At the PBEsol level, Zn4SeSTe2 [P2/m] shows a mean distance from the Zn site to its 6 nearest neighbours of 2.710 Å.